TASK run on an O vacancy with added 2 F near the interface of monoclinic HfO2(001) on amorphous SiO2, 1.5 Å into the monoclinic HfO2 from interface 1 (remark: one site in one model; shallow levels aren't counted) finished: favored charge state at E_F = E_V of monoclinic HfO₂ = 0.00 e, stable charge with the Fermi level at the CBM of monoclinic HfO₂ = -1 e
HSE06-D3(BJ)//r²SCAN+rVV10 with a ωB97M-V cluster correction run on H-terminated Ge(001)-(2×1) except at the reaction site, reaction CH3* + H* → CH4(g) (recombinative desorption) at neighbouring atoms of two dimers in one row (Ge-CH3 and Ge-H), surface supercell of 2.56 nm² (remark: not checked against measurements) finished: reaction energy to the separated products = 1.44 eV, energy change of reaction up to the adsorbed products = 1.24 eV, desorption energy of the gaseous product = 0.20 eV
r²SCAN + T-matrix and Boltzmann transport run on 4H-SiC, point defect Tiᵢ, 4H stacking, charge +2, 2 unpaired electrons, free carriers not scattering phonons, defect concentration 1×10²⁰ /cm³, mean over directions (remark: this method missed its lab check on dopants that give free carriers; the defect's scattering is probably a little low; leaves out scattering by the defect's spin or reorientation) finished: lattice thermal conductivity reduction at 300 K = 50 %, thermal resistivity increment ΔW (300 K) = 2.3 m K/kW
HSE06 run on W_Ga-F complex near the a-HfO₂/a-InGaZnO₄ interface, within non-crystalline InGaZnO₄, 2.8 Å from interface no. 1 (remark: one site in one model; one charge is only metastable; the glass itself may hold the carrier; its depth differs with its charge; not checked against measurements) finished: (+2/+1) charge transition level above the a-InGaZnO₄ VBM = 3.06 eV
BEEF-vdW on rev-vdW-DF2 geometries run on bare CoSi2(111), ending in a Si-Co-Si trilayer, ordered monolayer of the carboxylic acid C9H18O2 (R-COOH → RCOO* + ½ H2, R = octyl), 3.28 molecules per nm², 2 per cell (remark: not checked against measurements) finished: monolayer formation energy per molecule from the uncoated substrate and the vapor (negative values favorable) = -1.29 eV, work function of the unfunctionalized surface = 5.37 eV
r2SCAN run on polar orthorhombic Hf₀.₅Zr₀.₅O₂ (space group Pca2₁), (011) film, -3% biaxial strain, Hf₁₆Zr₁₆O₆₄ SQS cell, homogeneous polarization switching via the tetragonal phase (remark: the same calculation in r2SCAN+rVV10 missed its lab check; real films switch at far lower fields) finished: E_c (intrinsic, max. path slope, forward) = 12.1 MV/cm, intrinsic E_c from the steepest slope of the path (backward) = 13.2 MV/cm
RPBE on rescaled rev-vdW-DF2 geometries run on outward diffusion of Cl at the Si-terminated NbSi2(10-12) surface, 1.0 Cl atoms/nm², from its most stable site 2.15 to 4.3 Å deep to that up to 2.15 Å deep (remark: not checked against measurements; metastable, as a structure with a displaced host atom lies over 1 eV lower; the saddle leads to a state with a displaced host atom; not the effective barrier, as the route passes a lower minimum that would trap the atom) finished: energy of the saddle point relative to the starting site, without zero-point energy = 0.50 eV
r²SCAN-D4/SMD//B3LYP-D4 run on the aqueous cleavage of the Si-Ge bond of SiH(OH)2-GeH3 (a cluster model of SiGe) by HF with H3O⁺, 3 further explicit waters, etchant at 1 mol/L, its parts already together, associative path (remark: this method missed its lab check) finished: complexation free energy at 25 °C (reactant complex minus separated reactants) = 22.1 kJ mol⁻¹, Gibbs free energy of the first transition state (Si-F bond formation and H transfer) relative to the separated reactants at 25 °C = 66.8 kJ mol⁻¹, Gibbs energy change from the separated reactants to the first intermediate (adduct) at 25 °C = 47.2 kJ mol⁻¹, Gibbs energy of the Si–Ge cleavage transition state (TS2) at 25 °C measured from the reactants at infinite separation = 75.3 kJ mol⁻¹, relative free energy of the bond-cleaved second intermediate bearing a new group on its center (25 °C, sum of isolated reactants set to zero) = 49.8 kJ mol⁻¹, Gibbs free energy of the product complex relative to the separated reactants at 25 °C = -90.4 kJ mol⁻¹
RPBE//r²SCAN+rVV10 run on bare TiC(100), etch step CF4(g) → CF3 (near the surface, with no covalent bond to it) + F (on 1 Ti) (CF4 breaking its C-F bond), 1.21 nm² cell (remark: not checked against measurements) finished: activation barrier relative to the adsorbed state = 1.72 eV, energy of the TS referenced to the separated reactants = 1.91 eV, activation energy of the reverse reaction = 0.22 eV, overall activation energy, taken as the largest climb from any state to a later one = 1.91 eV
r²SCAN+rVV10//rev-vdW-DF2 run on SiH₄(ads) → SiH₃(ads) + H(ads) on Si-terminated PtSi(011), axes b < a < c, at an Si precoverage of 15.8 nm⁻², A = 1.58 nm² (remark: not checked against measurements; the surface itself rearranges; the layer rearranges into a lower form than its reference; an adsorbed state may be short-lived; the search may have missed a lower arrangement of the layer) finished: reaction energy with each species adsorbed separately = -1.22 eV
HSE06 run on gallium nitride GaN, (S_N–V_N) defect complex, lowest-energy configuration for each charge state (remark: not checked against measurements) finished: change in defect formation energy at -1.5% volumetric strain under hydrostatic deformation, charge state +1, Fermi level at the VBM = 203 meV, change in defect formation energy at +1.5% volumetric strain under hydrostatic deformation, charge state +1, Fermi level at the VBM = -210 meV, change in defect formation energy at -2% biaxial strain in the (001) plane for charge state +1, with the Fermi level at the VBM = 377 meV, change in defect formation energy at +2% biaxial strain in the (001) plane for charge state +1, with the Fermi level at the VBM = -337 meV, strain-induced shift in formation energy for the lowest-energy defect orientation, uniaxial stress along [100], -1% strain, q = +1, E_F = E_VBM = 56 meV, strain-induced shift in formation energy for the lowest-energy defect orientation, uniaxial stress along [100], +1% strain, q = +1, E_F = E_VBM = -86 meV
r²SCAN on HSE06 geometries run on monoclinic HfO2 (space group P21/c), La on Hf's site next to W on Hf's site, charge +2, spin 1/2, about C1 symmetry, nucleus: O with 2 Hf at 2.04 to 2.08 Å, 1 O at 2.09 Å and 1 La at 2.36 Å, 2.09 Å from the atom with the most spin finished: eQV_zz/h at the ¹⁷O nucleus = -6.51 MHz, net spin within the atom's Voronoi cell = 0.424 electrons
HSE06//r²SCAN+rVV10 run on a single Fe adatom on bare InP(110) (remark: the same calculation in r2SCAN+rVV10 missed its lab check on barriers; the adatom is metastable, as it's lower once it enters or rearranges the surface; it may sink or react before it hops; it lies within the top layers, so is no ordinary adatom; functionals disagree on its spin) finished: hopping barrier along the easiest diffusion direction = 0.207 eV, second-lowest directional hopping barrier for surface diffusion = 0.749 eV
PBEsol on HSE06 geometries run on α-Al₂O₃, (N_O–Zr_Al) defect complex, charge +1, spin 1/2, about C1 symmetry, nucleus: Al with 5 O at 1.81 to 2.03 Å and 1 N at 1.93 Å, 1.93 Å from the atom with the most spin finished: net spin within the atom's Voronoi cell = 0.000 electrons
HSE06 on r²SCAN geometries run on non-crystalline In-Zn oxide of metal composition In:Zn = 1:5, Zn atom (bonded to 4 O; 3.77 Å from the defect) at interstitial H (charge -1; as H on metal; nearest metals Zn at 1.7 Å, Zn at 1.7 Å, Zn at 2.1 Å, Zn at 2.6 Å and In at 3.1 Å) (remark: such values missed their lab check; a learned potential made the glass; usually not the lowest form at this charge) finished: ⁶⁷Zn quadrupolar coupling constant C_Q = 22.7 MHz
LDA run on Ca₅Hf₄O₁₃ member of the Ruddlesden-Popper homologous series, fully relaxed (remark: not checked against measurements) finished: energy of formation from 4 perovskite CaHfO₃ plus 1 rock-salt CaO = 281.7 meV per formula unit
rev-vdW-DF2 run on the reaction AlH3(N(CH3)3)* → AlH3* + N(CH3)3* on Al-terminated Al3Ta(110) precovered with 17.9 Ta per nm², 1.4 nm² cell (remark: this method missed its lab check on clean surfaces' barriers; further bonds break past the saddle) finished: transition-state energy relative to the gas-phase reactant = -3.26 eV, change in apparent activation energy relative to the clean surface, both measured from the gas phase = -2.24 eV
r2SCAN run on non-crystalline In-Ga oxide of metal composition In:Ga = 1:2, In atom (with a share of the trapped electrons; neighbours O at 2.19, 2.19, 2.27, 2.36 and 2.40 Å; nearest metal Ga at 2.74 Å; 2.23 Å from the defect) at an O vacancy holding one H (charge -1; as H on metal; the missing O was bonded to 1 In and 2 Ga; nearest metals Ga at 1.7 Å, Ga at 1.9 Å, In at 2.2 Å, In at 3.2 Å and Ga at 3.5 Å) (remark: not checked against measurements; a learned potential made the glass; the structure isn't a minimum in HSE06; metals trap two of the electrons, and in HSE06 such forms are almost never as stable as charge +1; without the cell's charged background, about 0.2 eV higher per unit of positive charge; with the core hole its sign may differ) finished: initial-state ΔBE(In 1s) vs. the In mean in the defect-free film = -0.04 eV, initial-state chemical shift of the In 1s XPS binding energy from the same atom's defect-free value = 0.24 eV
r2SCAN run on cubic Y2O3 (space group Ia-3), Hf on Y's site next to Si on Y's site, charge -1, C1 symmetry, local vibrational mode: the 2nd highest of 2 found about its light atoms, mainly a stretch of O-Si (remark: its lab check passed, but had no case like this) finished: Δω_harm (²⁸Si→³⁰Si at defect Si) = -5.7 1/cm, harmonic isotopic shift on replacing ¹⁶O with ¹⁸O at a site 1.72 Å from the defect's Si = -23.9 1/cm
r2SCAN run on IrSi (space group Pnma), Co migration by the vacancy mechanism, on Ir's site, paired with a vacancy of Ir, axes b < a < c finished: Bader atomic charge of cobalt in the transition-state configuration = -0.21 e, local magnetic moment on Co in the transition state = 0.66 μ_B, defect relaxation volume in the saddle-point configuration = -2.9 Å³, minimum Co-Si distance at the transition state = 2.24 Å, minimum Co-Ir distance at the transition state = 2.67 Å
PBEsol on rescaled r²SCAN geometries run on tantalum nitride TaN (space group P-6m2), interstitial P diffusion, stable configuration: substitutional P on the N sublattice plus the ejected N atom (remark: not checked against measurements; the small cell strains the interstitial, raising its energy; the small cell strains the saddle, raising its energy; a lower path may have been missed) finished: classical energy barrier to three-dimensional migration (no ZPE) = 5.55 eV, activation energy for three-dimensional migration including r2SCAN zero-point energy = 5.53 eV
PBEsol ΔSCF on r²SCAN+rVV10 geometries run on adsorbate-free Mo (110) facet, Br atom (bonded to 3 Mo of the surface; one of 3 alike) of reacted SiBr4 (split into BrSi (on Mo) and 3 × Br (on Mo)), adsorbed at an areal density of 0.89/nm² (remark: not checked against measurements; other products may be lower) finished: ΔBE(Br 3d5/2) vs. Br bonded to Si in SiBr₄(g) (adsorbate-free surface work function Φ added) = -2.07 eV
PBE0-D3(BJ)/SMD//B3LYP-D4 run on acid-promoted Si-O bond cleavage of Si(CH₂OH)(OH)₂-OSiH₃ by H₃O⁺ in aqueous solution, a cluster model for low-k dielectrics and silane monolayers, 3 additional explicit water molecules, 1 M etchant, associative mechanism (remark: this method missed its lab check; the change with temperature is unreliable; probably too high, as the hydronium must stay beside the bond) finished: log10 of the per-bond transition state theory rate in s⁻¹ at 80 °C in 1 M etchant = -0.8, log10 of the per-bond transition state theory rate in s⁻¹ at 160 °C in 1 M etchant = -0.2
harmonic transition-state theory on RPBE//rev-vdW-DF2 run on Mo(PF₃)₅* → Mo(PF₃)₄* + PF₃* on Si-terminated Mo₅Si₃(110) finished: base-10 logarithm of the forward reaction rate constant in s⁻¹ at 200 °C = 6.5, base-10 logarithm of the forward reaction rate constant in s⁻¹ at 300 °C = 7.7, base-10 logarithm of the forward reaction rate constant in s⁻¹ at 400 °C = 8.5, log10 k_b (s⁻¹ per site, unit coverages) at 300 °C = -4.4
rev-vdW-DF2 with HSE06 band edges run on BiSbTe₃ (space group P2/m), point defect Pb_Bi, ordered alloy, chemical potentials referenced to the elemental phases (remark: an unsure finite-size correction; not checked against measurements) finished: formation energy with the Fermi level at midgap = -0.20 eV, ground-state defect charge for E_F − E_V = E_g/2 = -1 e
rev-vdW-DF2 run on solid Co(C12H28NP2Se2)2 (C12H28NP2Se2 has SMILES CC(C)P(=[Se])(N=P([Se-])(C(C)C)C(C)C)C(C)C), crystal of discrete molecules packed in P-1, 2 f.u. in the primitive cell (remark: this method missed its lab check on differences between like compounds; this functional's sublimation energies depend on the pseudopotentials) finished: sublimation energy excluding zero-point and thermal contributions = 213.5 kJ mol⁻¹, enthalpy of sublimation at 298 K, estimated as the static sublimation energy minus 2RT = 208.5 kJ mol⁻¹, cohesive energy of the crystal relative to unrelaxed molecules = 226.8 kJ mol⁻¹, negative of the intramolecular strain energy in the crystal = -13.3 kJ mol⁻¹
HSE06 run on monoclinic ZrO₂, (Cl_O–N_O) defect complex, charge -1, spin 1/2, on the O site with 4 Zr at a mean 2.21 Å and the O site with 3 Zr at a mean 2.09 Å, about C1 symmetry, nucleus: Cl with 3 Zr at 2.42 to 2.63 Å, 2 O at 2.63 to 2.69 Å and 1 N at 2.70 Å, part of the defect, 2.42 Å from the atom with the most spin (remark: the isotropic part lacks core polarization; in a test radical the isotropic part was over 25% off the all-electron value) finished: smallest-magnitude principal component of A(³⁵Cl) = -2.41 MHz, ³⁵Cl principal hyperfine coupling constant of intermediate magnitude = -3.04 MHz, largest-magnitude principal value of the ³⁵Cl hyperfine tensor = -3.91 MHz
r2SCAN run on extra Co atom in PSG with P:Si = 1:8, charge: +1, configurational average over supercells (remark: the glass is a bond-switching model) finished: Bader net charge q_B of Co at the top of the migration barrier = 0.80 e, net spin moment at the transition state of migration = 2 μ_B, NN distance of Co (migration transition state, TS) = 1.96 Å, strain energy of the glass at the transition state of migration = 0.76 eV
transition-state theory on r²SCAN-D4//PBE0-D3(BJ) run on gas-phase reaction InMe2(NiPr2) → InHMe2 + iPrN=CMe2 (remark: not checked against measurements) finished: log10 of the high-pressure-limit rate constant in s⁻¹ at 200 °C = 1.5
harmonic transition-state theory on RPBE//rev-vdW-DF2 run on reaction Al(CH3CH(CH2)CH3)3* → Al(CH3CH(CH2)CH3)2* + CH3CH(CH2)CH3* on Al/Ni-terminated NiAl(110) precovered with 3.0 (EtCp) per nm², A = 1.64 nm² (remark: only an estimate, as no saddle converged; may be too fast, as any rise to the separated fragments isn't counted; the reactant is unbound in this method, so this means little) finished: base-10 logarithm of the forward reaction rate constant in s⁻¹ at 200 °C = -27.4, base-10 logarithm of the forward reaction rate constant in s⁻¹ at 300 °C = -20.7, base-10 logarithm of the forward reaction rate constant in s⁻¹ at 400 °C = -16.0
RPBE run on Cu substituting for Mo at the coincidence interface of tetragonal MoSi₂(110) with Si-terminated 3C-SiC(111), areal solute density 1/0.71 nm⁻², commensurate 4:9 surface cells, θ = 0.1°, ε(SiC) = -2%, -2.3% (remark: not checked against measurements; an idealized interface, with no sites tried inside the SiC) finished: solute binding energy at the most stable site relative to a substitutional site in bulk MoSi₂, negative if bound = -1.88 eV
ωB97M-V//r²SCAN+rVV10 run on BaF₂ bulk phase (space group Fm-3m), etch reaction BaF2(s) + 2 CH4(g) → Ba(CH3)2(g) + 2 HF(g) (remark: only r2SCAN+rVV10 has a lab check's verdict) finished: energy of the overall reaction per atom removed = 9.90 eV